DFT results

DFT (r2SCAN) run on Hf5NbRu6 [Immm] finished: reflectivity for light of wavelength 450 nm = 51 %, reflectivity for light of wavelength 550 nm = 51 %, reflectivity for light of wavelength 633 nm = 53 %, reflectivity for light of wavelength 650 nm = 53 %